Task: estimate the ωB97M-V/SMD//B3LYP-D4 with no outer waters result for aqueous [Ca(H2PO4)(H2O)7]⁺ (dodecahedral, singlet, ligand bound by 1 phosphoryl O, protonated at phosphoryl O ×2; ligand, in any protonation state: phosphate).
Answer: Ca charge in Knizia's intrinsic atomic orbital scheme 1.76 e, H2PO4 ligand charge (IAO) -0.81 e, mean IAO charge of the aqua ligands 0.01 e and max q_IAO(H) 0.435 e

Q: What does ωB97M-V/SMD//B3LYP-D4 with no outer waters give for the [Ca(C4H4O6)(H2O)5] species in an aqueous medium (dodecahedral, singlet, ligand bound by 2 alcohol OH and 1 carboxyl O, protonated at coordinated alcohol O ×2; ligand, in any protonation state: L-tartrate)?
A: The Ca charge in Knizia's intrinsic atomic orbital scheme is 1.75 e, the intrinsic atomic orbital charge on the L-tartrate ligand is -1.83 e, the mean IAO charge of the aqua ligands is 0.02 e and the max q_IAO(H) is 0.426 e.